With r2SCAN, initial state alone, we obtain for ZrTi4N6 [Cmcm] (element: N) a mean initial-state EB(N 1s) of 396.39 eV and a site-to-site spread (max − min) of N 1s binding energies in the initial-state approximation of 1.08 eV.
Calculations on YGa3N4 [Cm] (element: N) with r2SCAN, initial state alone yield a mean initial-state EB(N 1s) of 394.39 eV and a site-to-site spread (max − min) of N 1s binding energies in the initial-state approximation of 1.53 eV.